First-principles data

DFT-PBE gives a B3 AlSb(110) slab (t<sub>film</sub> = 11.0 Å) a surface formation energy of 0.56 J/m².